Simulation summary

Crystal; Space group; System; Theory; Remark; Result
bare W(110) surface; -; "reaction [C5H7O2]* + HfCl4 → Cl* + [C5H7O2]HfCl3* at a full inhibitor layer of acetylacetone (enol) (bound by Hacac → C5H7O2* + ½ H2; 2.7 per nm²), cell footprint 1.48 nm²"; r2SCAN+rVV10; not checked against measurements; reaction energy to the adsorbed products, relative to the separated reactants -0.07 eV
amorphous InGaZnO4; -; "Zn atom (bonded to 4 O; 3.15 Å from the defect) at an O vacancy (charge 0; the missing O was bonded to 1 In, 1 Ga and 1 Zn; nearest metals Ga at 1.7 Å, Zn at 1.8 Å, In at 2.4 Å, Zn at 3.2 Å and In at 3.4 Å)"; DFT-r2SCAN; "such values missed their lab check; a learned potential made the glass"; "nuclear quadrupole coupling constant C_Q of ⁶⁷Zn 23.3 MHz; asymmetry parameter of the nuclear quadrupole interaction 0.85"
surface reaction CH3OH* + Br* ⟶ CH3O* + HBr* on the Mo(110) slab; -; -; RPBE//rev-vdW-DF2; not checked against measurements; ΔE_r (each adsorbed species calculated separately) 1.19 eV
bare Cu(111); -; "reaction PhCOOH → C7H5O2* + H* (by C-H scission; PhCOOH = benzoic acid), 0.88 nm² cell, gas at 10 Pa"; transition-state theory on r2SCAN+rVV10; "this method missed its lab check on sticking probabilities; assumes that the H is carried off; with estimated vibrations"; "log10 of the site-normalized net reaction rate in s⁻¹ at 150 °C, with competing channels neglected -6.0; log10 of the site-normalized net reaction rate in s⁻¹ at 250 °C, with competing channels neglected -4.9; log10 of the site-normalized net reaction rate in s⁻¹ at 350 °C, with competing channels neglected -4.2; log10 of the site-normalized net reaction rate in s⁻¹ at 450 °C, with competing channels neglected -3.6"
amorphous In-Ga-Zn oxide (In:Ga:Zn = 2:1:1); -; "O atom (bonded to 2 In and 2 Zn; 3.23 Å from the defect) at an O vacancy holding two H (charge 0; as two H on metals; the missing O was bonded to 2 In and 2 Zn; nearest metals Zn at 2.0 Å, In at 2.1 Å, In at 2.2 Å, Zn at 2.5 Å and Zn at 3.4 Å)"; LAK on r2SCAN geometries; "such values missed their lab check; a learned potential made the glass"; ¹⁷O quadrupolar coupling constant C_Q -3.62 MHz
N vacancy in a stack of amorphous HfO2 and amorphous SiO2 between TiN(001) electrodes with 1.7 more O per nm²; -; in the electrode's outer plane at interface 1 (with the amorphous HfO2), at a site bonded to 5 Ti, 8.6×10¹³ per cm²; DFT-r2SCAN; "one site in one model; not checked against measurements"; E_form (E_F = electrode Fermi level, μ referenced to molecular N2) 2.95 eV
wurtzite GaN; P63mc; Ir on Ga's site, net spin 2 μB at charge 0 and 3 μB at charge -1; DD-r2SCAN; such values missed their lab check; "structural relaxation energy of the q = 0 state from the atomic positions of the q = -1 state 0.67 eV; Huang–Rhys factor on the q = 0 potential energy surface, starting from the q = -1 structure 22; 1D effective phonon energy ħΩ, charge 0, 0/-1 CCD 26 meV; structural relaxation energy of the q = -1 state from the atomic positions of the q = 0 state 0.70 eV; Huang–Rhys factor on the q = -1 potential energy surface, starting from the q = 0 structure 23; 1D effective phonon energy ħΩ, charge -1, 0/-1 CCD 26 meV"
gaseous GaCl3(AsH3); -; name: (arsine)trichlorogallium; CCSD(T)//ωB97X-D3(BJ); "not checked against measurements; DFT may falsely share the charge between the ion's pieces"; adiabatic ionization energy (AIE) with the cation as a loose complex of fragments 9.69 eV
Ir self-diffusion in bulk fcc Ir; -; -; DFT-r2SCAN; this method missed its lab check; activation energy for diffusion (including any defect formation energy) 4.33 eV
one Pt atom on free-standing monolayer 1T-HfS2 with two S vacancies, one in each face and as close as they can be; -; where it lands, in a periodic sheet of 46 atoms; r2SCAN+rVV10; -; "highest occupied level relative to vacuum on the atom side -4.98 eV; E_LUMO vs. vacuum level on the side with the atom -4.84 eV"
gaseous GaH2(OEt); -; name: ethoxodihydridogallium; ωB97X-D3(BJ); -; "r(Ga-H) (center to ligand) 1.562 angstrom; Ga–O separation 1.783 angstrom; angle between two Ga–H bonds 129 °; smallest angle between Ga–H and Ga–O bonds at the same Ga atom 115 °; maximum H-Ga-O angle 116 °"
amorphous In-Ga-Zn oxide (In:Ga:Zn = 2:1:2); -; O atom (bonded to 3 In and 1 Zn at 2.01 to 2.20 Å), defect-free, quenched sample 3; LAK on r2SCAN geometries; "such values missed their lab check; a learned potential made the glass; the sign means little, as η is near 1"; ¹⁷O quadrupolar coupling constant C_Q -1.46 MHz
gaseous Ru(C6H6); -; -; ωB97M-V//ωB97X-V; the singlet is spin-contaminated, so the true gap may be twice this; ΔE_ST (singlet minus triplet) 33.9 kJ/mol
aqueous conversion of [WO2(H3SiO4)(OH)(H2O)2] (distorted octahedral, singlet, ligand bound by 1 O, protonated at O ×3) to [WO(H3SiO4)(OH)3(H2O)] (octahedral, singlet, ligand bound by 1 O, protonated at O ×3); -; "balanced by liquid water; ligand, in any protonation state: silicate"; LC-ωPBE-D3(BJ)/SMD//B3LYP-D4 with no outer waters; not checked against measurements; standard free energy change ΔG° at 25 °C 11.9 kJ/mol
4-layer MoSe2 with AbA BcB AbA BaB stacking; -; stacking listed bottom to top, anions in uppercase; optB86b-vdW; not checked against measurements; "valence-band maximum (VBM) vs. vacuum above the slab -5.180 eV; CBM vs. vacuum (top surface) -4.222 eV"
S substituting for Al at the coincidence interface of NiAl(110) with bcc Ta(110); -; substituting on the most open Al site, one solute atom per 0.70 nm², matched at 2:3 surface cells, rotated by 0°, Ta strained by 0.1% and 0.1%; DFT-r2SCAN; "not checked against measurements; an idealized interface, with no sites tried inside the Ta; the solute relaxes over 1 Å off that site"; E_seg relative to a substitutional site in bulk NiAl (negative if bound) -1.78 eV